First-principles data

Within transition-state theory on optB88-vdW//r²SCAN+rVV10, MoCl5 adsorbed on a full inhibitor layer of iodoethane (bound by EtI → C2H5* + I*; 1.7 per nm²) on clean (100) surface of TiN (1.78 nm² periodic slab model) (remark: not checked against measurements; its electronic state is in doubt; the inhibitors move aside, over an unknown barrier; with estimated vibrations) is found to have an activation energy for molecular desorption from the Arrhenius equation at 400 °C of 4.89 eV, a log10 of the molecular desorption rate constant in s⁻¹ at 250 °C of -27.9, a log10 of the molecular desorption rate constant in s⁻¹ at 400 °C of -17.3 and a log10 of the molecular desorption rate constant in s⁻¹ at 550 °C of -10.7.

Tetrakis(dimethylamido)hafnium adsorbed on a full inhibitor layer of (dimethylamino)dimethyl(octyl)silane (bound by SiMe2(nOct)(NMe2) → SiC12H28N* + ½ H2; 1.9 per nm²), less one molecule per cell, on pristine Ru(0001) (1.57 nm² periodic slab model) was studied in transition-state theory on rev-vdW-DF2//r²SCAN+rVV10 (remark: not checked against measurements; a better pose may have been missed; the reference layer relaxed to a lower form; with estimated vibrations), where its activation energy for molecular desorption from the Arrhenius equation at 250 °C equals 0.92 eV, its log10 of the molecular desorption rate constant in s⁻¹ at 150 °C equals 8.1, its log10 of the molecular desorption rate constant in s⁻¹ at 250 °C equals 10.2 and its log10 of the molecular desorption rate constant in s⁻¹ at 350 °C equals 11.6.